With DFT (r2SCAN), we obtain for orthorhombic Cs2AuBi(1 0 0) (Cmcm) a surface formation energy of 0.1 J/m^2.

Calculations on CaIr2O5 (P2/m) with DFT (r2SCAN) yield a theoretical density of 9.15 g/cm3, an energy relative to competing phases of 54 meV atom⁻¹, a cohesive energy of the solid of 5.31 eV/atom and a DOS(E_F) of 0.36 per eV per atom.

Calculations on monoclinic Sr2MgGeP3 (P21/c) (no spin) with DFT (r2SCAN) yield a theoretical min. direct gap of 1.32 eV.

Calculations on hexagonal Li3Mo4O5N3 (P63mc) with r²SCANh yield a theoretical electronic band gap of 1.1 eV.

Calculations on SnS3 (P-1) with r²SCAN+rVV10 yield a theoretical electronic band gap of 1.1 eV.

With DFT (r2SCAN), we obtain for Fe2S3 (Cc) a maximum local magnetic moment of 3.31 Bohr magnetons, a saturation magnetisation μ_0M_s of 0.00 T and an energy by which FM order is favored over the best competing order of -591.8 meV per magnetic atom.

With DFT (r2SCAN), we obtain for monoclinic Sr2Mg3S5 (C2/m) a theoretical density of 3.11 g/cm3, an energy relative to competing phases of 48 meV atom⁻¹ and a cohesive energy of the solid of 4.29 eV/atom.

Calculations on triclinic Ce3EuErN5 (P-1) with DFT (r2SCAN) (remark: 4f moments left out; the magnetic order is undecided) yield a maximum local magnetic moment of 6.51 Bohr magnetons, a saturation magnetisation μ_0M_s of 0.62 T, a Fermi-level spin polarization magnitude of 78 % and an energy by which FM order is favored over the best competing order of 2 meV per magnetic atom.

With DFT (r2SCAN), we obtain for CaFeC2 (Amm2) a formation energy per atom of -0.1 eV/atom.

Calculations on tetragonal TiHg (P4/mmm) with DFT (r2SCAN) yield a theoretical electronic band gap of 0.0 eV.

With DFT (r2SCAN), we obtain for orthorhombic SrCaV2O6 (Pmc21) (remark: the magnetic order is undecided) a maximum local magnetic moment of 0.80 Bohr magnetons, a saturation magnetisation μ_0M_s of 0.21 T, a Fermi-level spin polarization magnitude of 100 % and an energy by which FM order is favored over the best competing order of 2 meV per magnetic atom.

Calculations on orthorhombic ReNBr (Pmmn) with r²SCAN+rVV10 yield a mean atomic volume of 17 Å³/atom.

With DFT (r2SCAN), we obtain for cubic Fe8CoRuRh6 (Pm-3m) a formation energy per atom of -0.2 eV/atom.

Calculations on triclinic LiMn2O3 (P-1) with r²SCAN+U yield an energy by which FM order is favored over the best competing order of -35 meV per magnetic atom.

With DFT (r2SCAN), we obtain for trigonal Al2IrO6(0001) (P-31c) a work function Φ of 7.6 eV.

With r²SCAN+U+rVV10, we obtain for triclinic CoCrF7 (P1) a mean atomic volume of 14 Å³/atom.

With DFT (r2SCAN), we obtain for monoclinic Hg2ZnSe2I2 (C2) a theoretical density of 6.27 g/cm3, an energy relative to competing phases of 40 meV atom⁻¹ and a cohesive energy of the solid of 1.88 eV/atom.

Calculations on triclinic Zn4InP5 (P-1) with r²SCAN+rVV10 yield a formation energy per atom of -0.2 eV/atom.

Calculations on monoclinic MnPt2AsF3 (Pc) with r²SCAN+rVV10 yield a theoretical density of 9.24 g/cm3, an energy relative to competing phases of 96 meV atom⁻¹, a cohesive energy of the solid of 4.74 eV/atom and a DOS(E_F) of 0.27 per eV per atom.

With r²SCAN+U, we obtain for rhombohedral Ba2Ni2O5 (R-3m) a formation energy per atom of -1.8 eV/atom.

Calculations on orthorhombic Sn3NbTe5 (Amm2) with r²SCAN+rVV10 yield a theoretical density of 6.59 g/cm3, an energy relative to competing phases of 19 meV atom⁻¹, a cohesive energy of the solid of 3.65 eV/atom and a DOS(E_F) of 0.27 per eV per atom.

Calculations on tetragonal LuTaOs4Sn2(1 1 2) (P4/mmm) with DFT (r2SCAN) yield a work function Φ of 4.5 eV.

Calculations on Fe3Ta2Mo2O12 (P1) with r²SCAN+U yield a rigidity modulus of 55 GPa and an elastic modulus of 147 GPa.

With r²SCAN+rVV10, we obtain for trigonal InGaS (P-3m1) a mean atomic volume of 22 Å³/atom.